[PBEsol + Boltzmann transport] IrAl(100)-Ir (CsCl prototype), flat clean surface, 1×1 lateral periodicity (remark: the same calculation in r2SCAN missed its lab check on pure metals): non-specularity 1 − p of electron scattering (0 if specular) = 0.008, excess resistivity × film thickness per surface, thick-film limit = 0.37 μΩ cm nm, degree of diffuse electron scattering 1 - p without relaxation (0 when purely specular) = 0.005, thickness-normalised excess resistivity Δρ·d for one surface of a thick film, 100% diffuse scattering = 48.34 μΩ cm nm
[r2SCAN-D4//ωB97X-D3(BJ)] formation of Al(SiHCl2)(CH3)2 from AlH(CH3)2 and SiCl2 via gas-phase insertion: enthalpy change from reactants to products at 298 K = -157.4 kJ/mol
[scalar-relativistic PBE0] single gas-phase pair of neutral Ca and Mo atoms, spin-polarized (unrestricted), lowest state found (remark: unlike r2SCAN's): net unpaired electron count at an internuclear distance of 1.3 Å = 2, net unpaired electron count at an internuclear distance of 1.4 Å = 2, net unpaired electron count at an internuclear distance of 1.5 Å = 2, net unpaired electron count at an internuclear distance of 1.6 Å = 2, net unpaired electron count at an internuclear distance of 1.8 Å = 2
[HSE06 on r2SCAN geometries] amorphous In-Ga-Zn oxide (In:Ga:Zn = 1:3:2), Ga atom (bonded to 5 O at 1.87 to 2.22 Å), defect-free, quenched sample 2 (remark: such values missed their lab check; a learned potential made the glass): C_Q(⁷¹Ga) = 40.2 MHz
[HSE06] rutile GeO2, vacancy on the O sublattice adjacent to a vacancy on the O sublattice, lowest-energy configuration for each charge state (remark: not checked against measurements): (+2/+1) defect level above the top of the valence band = 3.03 eV, d(ET − EV)/dp, +2/+1 level = 15 meV/GPa, d[EC − ε(+2/+1)]/dP = 38 meV/GPa
[LAK on r2SCAN geometries] amorphous multicomponent oxide with In, Ga and Zn cations in a mole ratio of 2:2:1, Ga atom (bonded to 4 O; 2.58 Å from the defect) at interstitial H (charge -1; as a hydroxyl; nearest metals Ga at 2.6 Å, In at 2.6 Å, Ga at 2.6 Å, In at 2.7 Å and Ga at 3.1 Å) (remark: such values missed their lab check; a learned potential made the glass; it may ionize in a larger cell; metals trap two of the electrons, and in HSE06 such forms are almost never as stable as charge +1): C_Q(⁷¹Ga) = -31.5 MHz
[r2SCAN+rVV10] HfF4 in the amorphous phase, ligand transfer F* + SiCl4 → Cl* + SiFCl3, which hands Cl to a top Hf atom (originally bonded to 6 F), cell area 1.39 nm² (remark: one site of one small amorphous model): ZPE(TS) − ZPE(adsorbed state) = 0.01 eV, ZPVE correction to the saddle-point energy relative to isolated reactants = 0.03 eV, ΔZPE of adsorption before reaction = 0.01 eV, difference in zero-point vibrational energy between the separated products and the separated reactants = 0.01 eV
[r2SCAN+rVV10] bare Co(0001), reaction MoO2Cl2 → MoOCl2* + O* at a full inhibitor layer of butanethiol (bound by BuSH → C4H9S* + ½ H2; 6.1 per nm²), 1.47 nm² cell (remark: not checked against measurements; the inhibitors move aside, over an unknown barrier; the top may be a constrained point on the way into the layer): ΔETS (vs. separated reactants) = 1.85 eV, change in transition-state energy due to the inhibitor (inhibited − uninhibited, most favorable site on each) = 3.85 eV